Calculated properties

Task: estimate the r²SCAN+rVV10 result for MgIn3As3Te in #12 (remark: the magnetic order is undecided).
Answer: absolute DOS spin polarization at EF 51 %

Q: What does r²SCAN+rVV10 give for Pb8Tb18RuI18 in P-3m1 (remark: 4f moments left out; the magnetic order is undecided)?
A: The absolute DOS spin polarization at EF is 10 %.

Task: estimate the DFT-r2SCAN result for ZrMnGe in #189.
Answer: absolute DOS spin polarization at EF 2 % and energy advantage of parallel spin alignment over the best alternative arrangement 95 meV per magnetic atom

Task: estimate the DFT-r2SCAN result for Mn3ZnC in #221 (remark: the magnetic order is undecided).
Answer: absolute DOS spin polarization at EF 13 % and energy advantage of parallel spin alignment over the best alternative arrangement 2 meV per magnetic atom